Calculated properties

When a vacancy on the oxygen sublattice paired with a nitrogen-for-oxygen substitution in beta-Ga2O3 (C2/m, monoclinic) (first O site 3-coordinate by Ga, mean 1.91 Å, second O site 4-coordinate by Ga, mean 2.01 Å, spin-only moments 0 μB (charge +1) and 1 μB (charge 0), charge +1 in a higher-lying local minimum) is calculated with HSE (remark: one charge is never the lowest (negative U); such energies were too low in their lab check), the vertical photoionization energy (electron release from charge 0) is 2.56 eV.

We ran HISS on a nitrogen-for-oxygen substitution paired with a nitrogen-for-oxygen substitution in monoclinic HfO2 (first O site 4-coordinate by Hf, mean 2.20 Å, second O site 4-coordinate by Hf, mean 2.20 Å, spin-only moments 0 μB (charge 0) and 1 μB (charge -1), charge 0 in a higher-lying local minimum) (remark: one charge is never the lowest (negative U); a lower electronic state was found; such values missed their lab check) and found that its vertical photoionization energy (electron release from charge -1) is 5.86 eV.

When a nitrogen-for-oxygen substitution in HfZrO4 (Pc, monoclinic) (2Hf+2Zr-coordinated O site (mean 2.19 Å), net spin polarization 0 μB in the +7 charge state and 1 μB in the +6 charge state, +6 state taken in its metastable configuration) is calculated with r²SCAN (remark: it has rearranged away from the named sites; one charge is never the lowest (negative U); an unsure charge correction; a lower structure may be missing; such energies were too low in their lab check), the vertical photoionization energy (electron release from charge +6) is 2.61 eV.